Computed values

At the r²SCAN level, Ti4MnAu3 [P4/mmm] shows a net magnetization of 0.23 μB/atom.
According to PBEsol, Co4Ga2LaY2 [#12] (+1.5% uniaxial strain along [001]) has a net magnetization of 0.08 μB/atom.
According to PBEsol+SOC, Au2TiZn [#123] (on the lattice of TiAu2Al) has a net magnetization of 0.22 μB/atom.
According to PBEsol, Ag3Mn3S8V [#166] (on the lattice of Ag3Mn3VSe8) has a net magnetization of 0.87 μB/atom.
At the PBEsol level, CuGeNi6 [#187] (+3% uniaxial strain along [1-100], other dimensions held) shows a net magnetization of 0.19 μB/atom.
At the rev-vdW-DF2 level, MnS2 [P63mc] (spins parallel) shows a net magnetization of 0.94 μB/atom.
At the PBEsol level, Co5Mn2 [#166] shows a net magnetization of 1.10 μB/atom.
At the LDA level, CrSb2Se6 [#146] shows a net magnetization of 0.23 μB/atom.
At the WC level, MnSbS2Br [C2/m] (-3% biaxial strain in the (001) plane) shows a net magnetization of 1.00 μB/atom.
According to vdW-DF2, Co3Fe3Pd4 [#156] has a net magnetization of 1.41 μB/atom.
At the r²SCAN+SOC level, cerium fluorosulfide (CeSF) [#129] shows a net magnetization of 0.32 μB/atom.
According to PBEsol, CoGeMn [#194] (-1.5% uniaxial strain along [11-20]) has a net magnetization of 0.94 μB/atom. In experiments on unstrained CoGeMn (Ni2In type, P63/mmc), the saturation moment per atom is 0.9 μB.
At the PBEsol level, Fe5Ge2Si [#69] (remark: not the ground state) shows a net magnetization of 0.00 μB/atom.
According to HSE06, Cd2Ni3Pt3 [#47] (spins ferromagnetic) has a net magnetization of 0.35 μB/atom.
At the SCAN+rVV10 level, corundum-type vanadium sesquioxide (at 3 GPa) shows a net magnetization of 0.80 μB/atom.
At the PBEsol level, InIrO6Sr2 [#12] (+0.75% biaxial strain in the (001) plane) shows a net magnetization of 0.20 μB/atom.
According to r²SCAN, GdCoPb5 [P4/mmm] (+2% biaxial strain in the (001) plane) has a net magnetization of 1.20 μB/atom.
According to r²SCAN, Au7V5 [#12] has a net magnetization of 0.93 μB/atom.
According to mBEEF, BaFeO6SbSr [#216] has a net magnetization of 0.50 μB/atom.
At the LDA+U level, Ni2O6SnZr [#146] (spins ferromagnetic) shows a net magnetization of 0.40 μB/atom.
According to r²SCAN, VAu4 [C2/m] (-2.4% biaxial strain in the (001) plane, other dimensions held) has a net magnetization of 0.00 μB/atom. As measured, unstrained VAu4 (I4/m) has a saturation moment per atom of 0.2 μB (0 K, approximate value, ordered alloy).
At the PBEsol+SOC level, W2CoPt9 [P4/mmm] shows a net magnetization of 0.13 μB/atom.
According to WC, MnPdPtSn [#216] (at 4 GPa) has a net magnetization of 1.00 μB/atom.
At the PBEsol level, Ba6Ni5O15 [#155] (+2% biaxial strain in the (10-10) plane, other dimensions held) shows a net magnetization of 0.08 μB/atom.